First-principles data

## bare W(110), (cyclopentadienyl)tris(dimethylamido)hafnium adsorbed on a full inhibitor layer of trichloro(propyl)silane (bound by Si(nPr)Cl3 → SiC3H7* + 3 Cl*; 1.3 per nm²), less one molecule per cell,, 1.48 nm² cell
r2SCAN+rVV10 results
remark: the inhibitors move aside, over an unknown barrier
shortest distance from the molecule's N to the surface's W: 2.28 angstrom
shortest distance from the molecule's Hf to the surface's W: 3.03 angstrom
elevation of the precursor's Hf above the highest non-hydrogen atom of the undisturbed layer: -1.4 angstrom
net charge of the adsorbed molecule by Bader charge analysis: -0.38 e